Simulation summary

Ge, substitutional phosphorus atom (PGe) by r²SCAN, against HSE06's band edges → P donor ionization energy 0.02 eV, energy separation between the deepest defect level and the nearest band edge 0.02 eV